Compound, Space group, Case, Functional, Remark, Result
C4H12Cl2PtS2, "P21/c, #14", under 1.5 GPa, r2SCAN+D3(BJ), doubtful, effective mass of electrons 1.60 m₀
Au3Li4Sb, "I4/mmm, #139", -, r2SCAN meta-GGA, -, enthalpy of formation -0.55 eV/atom
Al3In2N3P2, "R3m, #160", -, SCAN, -, computed band gap E_g 0.00 eV
CuPtPS2, "Cmc21, #36", -, r2SCAN meta-GGA, -, unit-cell parameter a 3.684 Å; lattice parameter b 15.70 Å; c lattice constant 5.732 Å; calculated density 7.087 g/cc; mean nearest-neighbour distance 2.214 Å
Ti3Co5Al4, Pmm2, +1.5% biaxial strain in the (010) plane, GGA-PBEsol, -, net magnetization 0.07 μ_B/atom
Pt6Co5, "Immm, #71", -, PET-OMat-S (machine-learned potential), -, cell volume per atom 14.2 Å³ per atom
AlInO2, "Cm, #8", -, r2SCAN meta-GGA, doubtful: it relaxed to a cell whose proportions differ from the given one's by over 8%, effective mass of electrons 0.41 m₀
SnPb3MgSe5, "R3m, #160", -, MACE-MPA-0 (machine-learned potential), -, lowest q = 0 optical phonon frequency ν_opt (minus sign if imaginary) 30.30 cm⁻¹